When antiperovskite Ca3SnO is calculated with r²SCAN-L, the formation energy per atom is -1.74 eV per atom.